Calculated properties

MnP-type WP (Pnma), (110) surface, 4.2 Å film by DFT-r2SCAN => work function φ 4.70 eV
Rh$_3$Cr (I4/mmm, No. 139), (100) surface plane, t$_{film}$ = 3.7 Å by DFT-r2SCAN (remark: doubtful) => magnetic moment per atom 0.17 μB per atom
NiInO$_3$ (Pnma, No. 62), (001) surface plane, t$_{film}$ = 10.2 Å by PBEsol+DMFT => maximum dynamically screened moment of a d shell in the paramagnetic state 1.034 μ_B, instantaneous d-shell moment (maximum over sites) 1.450 μ_B
Bi$_2$Sb$_4$Te$_9$ (P3m1, No. 156), Sn atom occupying a Sb lattice site (site 2 of 4), 1 in every 12 substituted by SevenNet-0+D3(BJ) (machine-learned potential) => substitution energy E$_{sub}$ -0.33 eV
Ta$_2$NbTi$_2$C$_5$ (R$\bar{3}$m, No. 166), neutral Ta-site vacancy, 40-atom host supercell by DFT-HSE06 => density of electronic states g(E) within roughly 0.4 eV on either side of the Fermi level 0.203 states/eV per atom
TaHfVC$_3$ (P3m1, No. 156), neutral antisite Ta on the vanadium sublattice (site 2 of 2), 48-atom host supercell, chemical potentials taken from the elemental phases by DFT-PBEsol => defect formation energy -0.58 eV
WZrN$_2$ (P$\bar{6}$, No. 174) by DFT-r2SCAN (remark: doubtful) => formation energy per atom -1.17 eV/atom
GaRu$_2$V$_2$ (Cmcm, No. 63), (110) surface plane, t$_{film}$ = 5.9 Å by DFT (LDA) => density of electronic states g(E) within roughly 0.2 eV on either side of the Fermi level 0.893 states/eV per atom
Cu$_2$MnMgS$_4$ (I$\bar{4}$2m, No. 121), (100) surface plane, t$_{film}$ = 13.3 Å by DFT-r2SCAN => density of electronic states g(E) within roughly 0.2 eV on either side of the Fermi level 0.297 states/eV per atom, degree of spin polarisation around E$_F$ 97.75 %, maximum local spin moment 4.057 μ_B
Zr$_3$C$_2$S (P6$_3$/mmc, No. 194), Si atom occupying a C lattice site, 1 in every 16 substituted by DFT-HSE06 => density of electronic states g(E) within roughly 0.4 eV on either side of the Fermi level 0.179 states/eV per atom
BiAu$_3$Mg$_4$ (R$\bar{3}$m, No. 166), neutral B in an interstitial position, 32-atom host supercell, chemical potentials taken from the elemental phases by vdW-DF2 (remark: doubtful: it includes the strain energy of another functional's geometry) => defect formation energy 2.69 eV
CrMgRbF$_6$ (P312, No. 149), (11$\bar{2}$0) surface plane, t$_{film}$ = 5.2 Å by DFT-r2SCAN => maximum local spin moment 2.442 μ_B
CoCr$_2$B$_2$ (P4/mbm, No. 127) by DFT-HSE06 => calculated band gap 0.00 eV
H2V2O5 (C2/m), (100) surface, 17.9 Å film by DFT-PBEsol => magnetic moment per atom 0.22 μB per atom
CuRuYLa (F$\bar{4}$3m, No. 216), (110) surface plane, t$_{film}$ = 4.9 Å by DFT-r2SCAN => mean distance to the closest neighbouring atom 2.602 Å, vertical distance between the film's topmost and bottommost nuclei 3.117 Å, closest atom–atom distance 2.439 Å
Ni$_6$Pt$_4$CoFe$_3$ (Pm, No. 6) by DFT-PBEsol => magnetic moment per atom 1.08 μB per atom